First-principles data

- amorphous HfO2 with 6.7 OH per nm², reaction [C2H5O]* + Hf(NEtMe)4 → NEtMe* + [C2H5O]Hf(NEtMe)3 (Hf(NEtMe)4 = tetrakis(ethylmethylamido)hafnium) at a full inhibitor layer of ethanol (bound by EtOH + OH* → C2H5O* + H2O; 5.9 per nm²), less one molecule per cell,, 1.19 nm² cell, gas at 10 Pa: transition-state theory on r2SCAN+rVV10 (remark: not checked against measurements; one patch of a glass that a learned potential made; the separated products may be too high; with estimated vibrations) Arrhenius-form activation energy for release of the gaseous product from the surface at 250 °C 0.79 eV, log10 of the product desorption prefactor in s⁻¹ (250 °C) 19.4, decadic logarithm of the rate constant for release of the gaseous product from the surface in s⁻¹ at 250 °C 11.8
- clean (100) surface of TiN, bis(ethylcyclopentadienyl)manganese adsorbed, 1.16 nm² supercell: r2SCAN+rVV10 (remark: not checked against measurements; crowded by its periodic images; the adsorbed molecule has a nearly broken bond; the gas's spin state is unsure) molecular E_ads, negative for exothermic adsorption -1.82 eV
- clean W(110) surface, tetrakis(dimethylamido)hafnium adsorbed on a full inhibitor layer of FC6H4NH2 (bound by FC6H4NH2 → C6H5NF* + ½ H2; 2.7 per nm²), supercell area 1.48 nm², p_gas = 10 Pa: transition-state theory on r2SCAN+rVV10 (remark: not checked against measurements; with estimated vibrations) lg θeq for molecular adsorption at 250 °C, with no reactions considered -6.3
- amorphous SiO2 with 4.1×10¹⁴ OH/cm², reaction Mo(CO)6 → Mo(CO)5* + CO at a full inhibitor layer of (dimethylamino)dimethyl(octyl)silane (bound by SiMe2(nOct)(NMe2) + H* → SiC10H23* + C2H7N; 2.8 per nm²), less one molecule per cell,, supercell area 1.45 nm², p_gas = 10 Pa: transition-state theory on rev-vdW-DF2//r2SCAN+rVV10 (remark: not checked against measurements; one patch of a glass that a learned potential made; the reference layer relaxed to a lower form; the slab has a lower form; with estimated vibrations) Arrhenius parameter Ea for the rate constant from the adsorbed state at 250 °C 1.58 eV, log10 of the surface reaction rate constant relative to the adsorbed state, k in s⁻¹, T = 250 °C -3.3, log10(k_−1/s⁻¹) for the reverse step at 250 °C 5.8, log10 of the reaction probability per surface collision at 250 °C -16.3